Simulation summary

Q: What does r²SCAN give for interstitial N (N_i) in c-Si (defect charge of +1) (remark: such values missed their lab check; one k-point can split like atoms by about 0.3 eV; the frozen core may make Si's shifts 10 to 20% too large)?
A: The initial-state Si 2p core-level shift ΔE_B with respect to the perfect crystal for the atom at 1.7 Å from the defect centre is 1.40 eV, the Si 2p binding-energy shift from the defect-free crystal in the initial-state approximation (average of 2 atoms 1.8 Å from the defect center) is 1.03 eV, the Si 2p binding-energy shift from the defect-free crystal in the initial-state approximation (average of 4 atoms 3.3 Å from the defect center) is 0.15 eV, the Si 2p binding-energy shift from the defect-free crystal in the initial-state approximation (average of 2 atoms 3.4 Å from the defect center) is 0.35 eV, the initial-state Si 2p core-level binding energy shift relative to the pristine crystal, averaged over 2 atoms at 3.7 Å from the defect center (lower value of 2 inequivalent site types at that distance) is 0.18 eV and the mean Si 2p BE shift vs. defect-free bulk in the initial-state approximation (2 atoms 3.7 Å from the defect centre, higher-valued of 2 groups at this distance) is 0.57 eV.

Task: estimate the r²SCAN result for a substitutional Ge impurity at the Si site complexed with a substitutional P impurity at the Si site (Ge_Si–P_Si) in α-quartz SiO2 (defect charge of +1) (remark: such values missed their lab check).
Answer: initial-state Si 2p core-level shift ΔE_B with respect to the perfect crystal for the atom at 4.4 Å from the defect centre 0.67 eV and initial-state O 1s core-level shift ΔE_B with respect to the perfect crystal for the atom at 4.7 Å from the defect centre 0.68 eV

Task: estimate the r²SCAN result for a substitutional Sn impurity at the Ge site complexed with interstitial F (Sn_Ge–F_i) in zinc blende SiGe (chemically ordered alloy, defect charge +1) (remark: such values missed their lab check; one k-point can split like atoms by about 0.3 eV; the frozen core may make Si's shifts 10 to 20% too large).
Answer: initial-state Si 2p core-level shift ΔE_B with respect to the perfect crystal for the atom at 4.5 Å from the defect centre 0.30 eV and initial-state Si 2p core-level shift ΔE_B with respect to the perfect crystal for the atom at 4.9 Å from the defect centre 0.27 eV

Task: estimate the r²SCAN result for Al on Si's site next to a vacancy of C in 4H-SiC [P63mc] (4H polytype, charge +1, on the C site with 4 Si at 1.89 Å and the Si site with 4 C at 1.88 to 1.89 Å) (remark: such values missed their lab check; the frozen core may make Si's shifts 10 to 20% too large).
Answer: Si 2p binding-energy shift from the defect-free crystal in the initial-state approximation (average of 3 atoms 2.5 Å from the defect center) 1.04 eV and Si 2p binding-energy shift from the defect-free crystal in the initial-state approximation (average of 3 atoms 3.8 Å from the defect center) 0.22 eV

Q: What does r²SCAN give for Sb on Hf's site in HfSiO4 [I41/amd] (charge -1) (remark: such values missed their lab check; the frozen core may make Si's shifts 10 to 20% too large)?
A: The Si 2p binding-energy shift from the defect-free crystal in the initial-state approximation (average of 2 atoms 3.0 Å from the defect center) is -0.47 eV and the initial-state Si 2p core-level shift ΔE_B with respect to the perfect crystal for the atom at 3.7 Å from the defect centre is -0.39 eV.

Task: estimate the r²SCAN result for a substitutional Mg impurity at the Si site complexed with a substitutional O impurity at the N site (Mg_Si–O_N) in beta-Si3N4 (q = -1, N site (3 × Si, 1.73 Å)) (remark: such values missed their lab check).
Answer: initial-state Si 2p core-level shift ΔE_B with respect to the perfect crystal for the atom at 2.2 Å from the defect centre 0.17 eV, initial-state Si 2p core-level shift ΔE_B with respect to the perfect crystal for the atom at 2.3 Å from the defect centre 0.14 eV, initial-state N 1s core-level binding energy shift relative to the pristine crystal, averaged over 2 atoms at 2.4 Å from the defect center (lower value of 2 inequivalent site types at that distance) -2.17 eV, N 1s BE shift vs. defect-free bulk in the initial-state approximation (single atom 2.4 Å from the defect centre, higher-valued of 2 environments at this distance) -2.02 eV, initial-state N 1s core-level shift ΔE_B with respect to the perfect crystal for the atom at 2.7 Å from the defect centre -0.08 eV and N 1s binding-energy shift from the defect-free crystal in the initial-state approximation (average of 2 atoms 3.0 Å from the defect center) -0.36 eV

Task: estimate the r²SCAN result for a substitutional F impurity at the O site complexed with a substitutional F impurity at the O site (F_O–F_O) in sinoite (Si2N2O) (defect charge of 0) (remark: such values missed their lab check; the frozen core may make Si's shifts 10 to 20% too large).
Answer: initial-state Si 2p core-level shift ΔE_B with respect to the perfect crystal for the atom at 1.4 Å from the defect centre -0.02 eV, initial-state Si 2p core-level shift ΔE_B with respect to the perfect crystal for the atom at 1.6 Å from the defect centre -0.23 eV, initial-state Si 2p core-level shift ΔE_B with respect to the perfect crystal for the atom at 2.8 Å from the defect centre 0.59 eV and initial-state Si 2p core-level shift ΔE_B with respect to the perfect crystal for the atom at 2.9 Å from the defect centre 0.85 eV